Q: What does r2SCAN shifted to the HSE06 gap give for Ba₃Al₂O₅Cl₂ (I2₁3, #199)?
A: The onset of direct absorption at 10 per μm is 6.88 eV, the direct absorption at 589 nm is 0.00 per μm and the efficiency of an ideal solar cell 0.5 μm thick by direct absorption is 0.0 %.

Q: What does r²SCAN give for Ba₂Cu₂Ga (Immm, #71)?
A: The permittivity at 633 nm (ε1) is -3.5 and the permittivity at 633 nm (ε2) is 13.

Q: What does r2SCAN+rVV10 give for Al₂Se₂S (I4₁md, #109)?
A: The nearest neighbours (Al–S) is 2.21 Å and the nearest neighbours (Al–Se) is 2.40 Å.

Q: What does r²SCAN give for Ca₂Ni₃RhGe₄ (P4̄m2, #115)?
A: The width of hyperbolic range is 0.00 eV and the mean interband ε2 from 800 to 2500 nm is 43.

Task: estimate the r²SCAN result for ScCu₅Al₂ (P4/mmm, #123).
Answer: mean Bader charge (Sc) 1.49 e, mean Bader charge (Cu) -0.72 e and mean Bader charge (Al) 1.06 e

Q: What does r2SCAN+rVV10 shifted to the HSE06 gap give for Rb₂YbBr₄ (I4/mmm, #139)?
A: The theoretical onset above band gap is 0.60 eV, the onset of direct absorption at 10 per μm is 4.13 eV, the direct absorption at 589 nm is 0.00 per μm and the efficiency of an ideal solar cell 0.5 μm thick by direct absorption is 4.9 %.

Q: What does r²SCAN give for Sc₃Au₂Zn₇ (R3̄m, #166)?
A: The states at the Fermi level is 0.66 per eV per atom.

Task: estimate the r2SCAN+rVV10 result for FrGdCdTe3 (Cmcm).
Answer: electrons per atom (filled shells, Gd 5d) 1.9, electrons per atom (filled shells, Gd 4f) 7.1, band centre from the valence band top (filled shells, Gd 4f) -5.18 eV, electrons per atom (filled shells, Cd 4d) 10, band centre from the valence band top (filled shells, Cd 4d) -8.46 eV and electrons per atom (filled shells, Te 5s) 1.8